an O vacancy with added N near the interface of amorphous HfO2 on amorphous InGaZn4O7, 0.2 Å into the amorphous HfO2 from interface 1 / HISS (remark: one site in one model; the passivant doesn't stay bonded at the defect; a nearby site is lower; a lower state of another sort isn't counted; includes a wider rearrangement of the stack; the same calculation in HSE06 missed its lab check) / transition level above valence band of amorphous InGaZn4O7 (+5/+4): 2.14 eV / transition level above valence band of amorphous InGaZn4O7 (+5/+2): 2.37 eV
defect complex of C_O and H near the interface of amorphous Al2O3 on amorphous InGaZn4O7, z = 1.9 Å into amorphous InGaZn4O7, with z = 0 at interface 1 / TASK (remark: one site in one model; a metastable level in HSE06; the glass itself may hold the carrier; the passivant doesn't stay bonded at the defect; includes a wider rearrangement of the stack; its depth differs with its charge; the same calculation in HSE06 missed its lab check) / transition level above valence band of amorphous InGaZn4O7 (+3/+2): 1.55 eV